Computed values

Compound, Case, Method, Remark, Result
an O vacancy with added N near the interface of amorphous SiO2 on amorphous InGaZnO4, 6.4 Å into the amorphous InGaZnO4 from interface 1, r2SCAN meta-GGA, one site in one model; a nearby site is lower; a lower state of another sort isn't counted; a lower structure may be missing; includes a wider rearrangement of the stack; an unsure charge correction; not checked against measurements, "ΔE_pass relative to N2 molecules, E_F at mid-gap of a-InGaZnO4 (negative = exothermic) 0.52 eV; defect passivation energy using NH3 precursor, 3/2 H2 released, mid-gap Fermi level of amorphous InGaZnO4 (negative = energy released) 1.51 eV"
O-deficient site (V_O) with added N close to the a-Al2O3/a-InGaZn4O7 interface, "depth in a-Al2O3 = 1.9 Å, relative to interface 1", HSE06 hybrid DFT, one site in one model; a lower structure may be missing; includes a wider rearrangement of the stack; not checked against measurements, "ΔE_pass relative to N2 molecules, E_F at mid-gap of a-InGaZn4O7 (negative = exothermic) 2.51 eV; defect passivation energy using NH3 precursor, 3/2 H2 released, mid-gap Fermi level of amorphous InGaZn4O7 (negative = energy released) 3.62 eV"
an O vacancy with added N near the interface of amorphous Al2O3 on amorphous InGaZnO4, 1.5 Å into the amorphous InGaZnO4 from interface 1, HISS, one site in one model; a nearby site is lower; a lower state of another sort isn't counted; a lower structure may be missing; the passivant doesn't stay bonded at the defect; the defect moves or rebonds away from this site; its depth differs with its charge; not checked against measurements, "ΔE_pass relative to N2 molecules, E_F at mid-gap of a-InGaZnO4 (negative = exothermic) 1.26 eV; defect passivation energy using NH3 precursor, 3/2 H2 released, mid-gap Fermi level of amorphous InGaZnO4 (negative = energy released) 2.49 eV"